Simulation summary

LiLaTe₂O₈ (I-4, tetragonal)
functional: DFT-PBEsol
crystal density: 5.490 g/cm3
nearest-neighbor distance averaged over all atoms: 1.948 Å
lattice constant a: 5.319 Å
length of lattice vector c: 11.31 Å
mean bond length between the Te site and its 4 nearest neighbours: 1.848 Å

PbSnSTe (Pmm2), +3% biaxial strain in the (001) plane
functional: DFT-r2SCAN
distance from Pb to its farthest first-shell neighbor: 3.210 Å
relative change in the (001) interplanar spacing: -2.373 %

Ca3SiSe (P3m1)
functional: WC
E_form: -0.9 eV/atom

NaHF₂ (R-3m, rhombohedral)
functional: PBE+D3(BJ)
remark: doubtful
lowest zone-centre optic mode frequency (negative when imaginary): 158.1 cm-1

SnSi₅Ge₆ (P3m1, trigonal)
functional: PET-OMat-S (machine-learned potential)
C44: 34.53 GPa
polycrystalline Poisson's ratio ν (Hill average): 0.231
Vickers hardness predicted by an empirical model: 6.462 GPa
polycrystalline P-wave velocity: 5.427 km s⁻¹
transverse sound velocity v_t of the polycrystalline aggregate: 3.208 km s⁻¹
Debye temperature from elastic constants: 371.4 K

ordered Cd₀.₈Hg₀.₂Se (P3m1, trigonal)
functional: Stillinger-Weber (force field)
mean atomic volume: 28 A^3/atom

Mo₃VS₈ (Pmm2, orthorhombic)
functional: DFT (LDA)
remark: doubtful: it includes the strain energy of another functional's geometry
E_form: -1.1 eV/atom

HgBr₂ (P4₂/nmc, tetragonal), -1% isotropic strain within the (001) plane
functional: rev-vdW-DF2
remark: without LO-TO splitting
highest phonon wavenumber at q = 0 (without LO–TO splitting): 164 cm-1

Be4SeS3 (P-43m)
functional: revPBE+D3(BJ)
electron band mass: 0.34 mₑ

MgZnSe2 (Fd-3m)
functional: DFT-PBEsol
E_form: -0.8 eV/atom

CdZn3SSe3 (R3m)
functional: DFT (LDA)
E_form: -0.7 eV/atom

In₂GaAlO₆ (Cm, monoclinic)
functional: PBE+D3(BJ)
remark: doubtful: it includes the strain energy of another functional's geometry
E_form: -1.9 eV/atom